{"formula": "copper (Cu)", "sg": "Fm-3m", "case": "atomic P_ads on the (100) face, P adsorbed in the middle of the terrace on unreconstructed vicinal (9 -1 1), binding to 4 terrace Cu, 11.4 Å wide terraces, one P every 7.6 Å along the [011] step direction", "xc": "DFT (PBEsol)", "remark": "converged only to about 0.04 eV", "work function change relative to the clean surface [eV]": 0.20}
{"formula": "ruthenium metal (Ru)", "sg": "P63/mmc", "case": "atomic Si_ads on the (0001) face, (01-19) vicinal, no reconstruction, step B (close-packed, triangular microfacet), alternating A/B steps, average terrace width 10.5 Å, Si* in a mid-terrace hcp hollow, CN = 3 (terrace Ru), 1 Si/8.1 Å of step", "xc": "DFT (PBEsol)", "remark": "converged only to about 0.04 eV", "work function change relative to the clean surface [eV]": -0.03}